r2SCAN+D3(BJ)-ATM predicts that O incorporated on the N sublattice in Sc8C4N (space group R-3m, rhombohedral) (1 out of 4) (remark: doubtful: the average over energy may be far from the value at the Fermi level itself, and can even change the other way) has a mean density of states in a window of roughly ±0.4 eV centred on EF of 0.501 states/eV per atom.
HISS predicts that ZrPtSe2Te2 (space group P-3m1, trigonal) has a mean density of states in a window of roughly ±0.4 eV centred on EF of 0.172 states/eV per atom.
DFT-PBEsol gives Ba4Ag3Ga (space group Pmm2) a mean density of states in a window of roughly ±0.4 eV centred on EF of 0.804 states/eV per atom.
DFT (LDA) gives Si incorporated on the Sb sublattice (next to 4 Ga) in Ga3Al2P3Sb2 (space group R3m, rhombohedral) (1 out of 8) a mean density of states in a window of roughly ±0.4 eV centred on EF of 0.080 states/eV per atom.
BEEF-vdW predicts that Ta substituting for W in Nb4W2RuCu (space group R-3m) (1 in 8) has a mean density of states in a window of roughly ±0.4 eV centred on EF of 0.623 states/eV per atom.
DFT-r2SCAN gives Pd8InAl2 (space group C2/m) a mean density of states in a window of roughly ±0.4 eV centred on EF of 0.371 states/eV per atom.
r2SCAN+SOC predicts that a neutral Si-on-Ge antisite (site 2 of 2) in Ge2Si3C3 (space group Pm, monoclinic) (32-atom supercell) has a mean density of states in a window of roughly ±0.4 eV centred on EF of 0.143 states/eV per atom.
DFT-PBEsol gives a neutral vacant Rh site (5-fold site) in Ca2Rh3AlSi4 (space group P-4m2, tetragonal) (30-atom supercell) a mean density of states in a window of roughly ±0.4 eV centred on EF of 0.469 states/eV per atom.
DFT-HSE06 gives a neutral C interstitial defect in Hf2Pd9Bi (space group P4/mmm, tetragonal) (24-atom supercell) a mean density of states in a window of roughly ±0.4 eV centred on EF of 0.338 states/eV per atom.
GAM predicts that Si incorporated on the Al sublattice (next to 6 Al, 4 Co and 4 Ni) in RuCoNiAl3 (space group P4mm, tetragonal) (1 out of 12) has a mean density of states in a window of roughly ±0.4 eV centred on EF of 0.472 states/eV per atom, a spin polarisation near the Fermi level of 1.42 %, a total magnetic moment per cell of 1.105 Bohr magnetons and a maximum local spin moment of 0.389 Bohr magnetons.
DFT-PBEsol predicts that Mo substituting for Fe in MnFe2Co3Ni6 (space group P2/m) (1 in 4) has a mean density of states in a window of roughly ±0.4 eV centred on EF of 1.003 states/eV per atom, a spin polarisation near the Fermi level of -7.77 %, a total magnetic moment per cell of 26.27 Bohr magnetons and a maximum local spin moment of 2.855 Bohr magnetons.
SG4 predicts that Sn incorporated on the Sb sublattice (site 1 of 2) in Sc4Sb3Se (space group Cmmm, orthorhombic) (1 out of 12) has a mean density of states in a window of roughly ±0.4 eV centred on EF of 0.322 states/eV per atom.